Computed values

PBEsol on rescaled r2SCAN geometries gives I trapped at a vacancy in Rh (space group Fm-3m) (I next to 12 Rh, including the vacancy's formation, I taken from I2 gas) (remark: not checked against measurements) a solution energy without ZPE correction of 2.17 eV and a ZPE-corrected solution energy (ZPE from r2SCAN) of 2.19 eV.
r2SCAN+rVV10 gives a surface Ir atom (bonded to 9 Ir, and to 2 C of the adsorbate; 1.1 Å below the adsorbate-free surface's top heavy atom; one of 2 alike) beside intact adsorbed benzene on (111) surface of iridium with 25% of its fcc hollows occupied by oxygen in a 2×2 superstructure (coverage 0.98 per nm²) (remark: a bond of the surface opens) a smallest bond length d(Ir–Ir) of 2.67 Å, a longest Ir-Ir bond distance of 2.80 Å, a minimum Ir–C bond distance to the adsorbed species of 2.17 Å and a longest surface–adsorbate Ir–C bond of 2.30 Å.
r2SCAN+rVV10 gives Cu_3 on clean rutile TiO<sub>2</sub>(110) (lowest heaped or upright form) (remark: depends on the slab's thickness) a minimum Cu–Cu distance within the cluster of 2.27 Å, a d<sub>min</sub>(O_surf) of 2.01 Å, a cluster charge by Bader (QTAIM) partitioning of 0.87 e, a Hirshfeld net spin population N↑ − N↓ of the cluster of 0.0 Bohr magnetons and an adhesion energy of the cluster to the support, without cluster relaxation energy (positive = attractive) of 3.94 eV.
G0W0 from r2SCAN + r2SCAN+rVV10 relaxation energies predicts that indium at the molybdenum position in 2H-MoS<sub>2</sub> (remark: a lower state may be missing; a doubtful quasiparticle; not converged with the cell's size; not checked against measurements) has a charge-state transition level (-/0) referenced to the VBM of 0.49 eV.
GGA-PBEsol gives wurtzite GaN with Mg on 33.3% of the cation sites and Ta on 16.7% of the cation sites (stress-free, one quasi-random Ga24Mg16Ta8N48 cell) (remark: not checked against measurements) a longitudinal wave velocity along the c axis at constant electric displacement of 6.01 km s⁻¹.
HSE06 hybrid DFT predicts that Zn on Si's site next to interstitial Cu in diamond cubic Si (space group Fd-3m) (charge 0, spin 1/2, about Cs symmetry, nucleus: Si with 4 Si at 2.35 to 2.36 Å, 3.81 Å from the atom with the most spin, mean of 2 alike) (remark: the isotropic part lacks core polarization) has a smallest-magnitude principal value of the ²⁹Si hyperfine tensor of -4.00 MHz, a ²⁹Si hyperfine parameter A<sub>2</sub> (principal values ordered by magnitude) of -4.16 MHz and a silicon-29 hyperfine interaction along the principal axis of strongest coupling of -11.5 MHz.
rev-vdW-DF2//r2SCAN+rVV10 gives the reaction O-H* + Si2H6 → O-SiH3* + SiH4 on amorphous Si2N2O with 1.7 NH2, 3.4 OH and 3.4 NH per nm² (1.18 nm² cell) (remark: not checked against measurements; its edge-sharing tetrahedra may be unusually reactive; one patch of a glass that a learned potential made; the slab has a lower form) a ΔE<sub>rxn</sub> (separated reactants → adsorbed products) of -1.17 eV, an overall reaction energy, separated reactants to separated products of -0.95 eV and a gaseous product desorption energy of 0.22 eV.
GGA-PBEsol predicts that (In + P)-doped rutile TiO<sub>2</sub> (8-f.u. cell, Ti sites substituted with 1 In and 1 P) (lowest arrangement found, stress-free, space group Cm, the ideal rutile cell's axes a ≤ b) (remark: the same calculation in PBEsol on the r2SCAN+rVV10 structure missed its lab check) has an ε<sub>∞</sub>,aa of 5.92, a high-frequency dielectric constant along b of 5.92 and an optical-frequency dielectric constant for E ∥ c of 7.28.
HSE06 hybrid DFT gives Be on Si's site in alpha-quartz SiO2 (space group P3221) (charge -1, spin 1/2, about C1 symmetry, nucleus: O with 2 Si at 1.62 Å, 2.66 Å from the atom with the most spin) an integrated p spin density inside the atomic PAW sphere of 0.009 electrons.
DD-RSH-CAM gives titanium at the scandium position in cubic Sc<sub>2</sub>O<sub>3</sub> (space group Ia-3, #206) (on the 8a site with 6 O neighbours at a mean 2.12 Å) (remark: less sure for a partly filled d or f shell; the host's gap may be too wide; this method missed its lab check) a charge-state transition level (0/+) referenced to the VBM of 4.26 eV, a charge-state transition level (0/+) under the CBM of 3.01 eV, a charge-state transition level (-/0) referenced to the VBM of 6.29 eV and a charge-state transition level (-/0) under the CBM of 0.98 eV.
r2SCAN+rVV10 gives the reaction CoCp2 → C10H9Co* + H* (by C-H scission; CoCp2 = bis(cyclopentadienyl)cobalt) at a full inhibitor layer of acetylacetone (enol) (bound by Hacac → C5H7O2* + ½ H2; 2.7 per nm²) on clean Cu(111) surface (1.48 nm² cell) (remark: not checked against measurements; the inhibitors move aside, over an unknown barrier) an E<sub>TS</sub> relative to the separated reactants of 0.90 eV, a ΔE‡ (from the adsorbed state) of 1.62 eV, a ΔE<sub>TS</sub> = E<sub>TS</sub>(with inhibitor) − E<sub>TS</sub>(without inhibitor), best site on each surface of 1.02 eV and a ΔE<sub>rxn</sub> (separated reactants → adsorbed products) of -0.15 eV.
PBEsol on rescaled r2SCAN geometries gives a free-standing 1.18 nm thick (111) film of Al3Sc (space group Pm-3m) (5 atomic layers, with 3.5 Cl atoms/nm² adsorbed in an ordered layer on the top face, 300 K, current along [1-21]) (remark: not checked against measurements) a Sharvin conductance per unit width of 4.30 G₀/nm, a conductance per unit cross-section in the ballistic limit of 0.283 ×10¹⁵ S/m², a ballistic conductance per unit area relative to bulk of 0.500, a conductivity normalised by its bulk value at the same constant τ of 0.184 and a fraction of the adsorbate-free film's ballistic conductance along the same lattice direction of 0.811.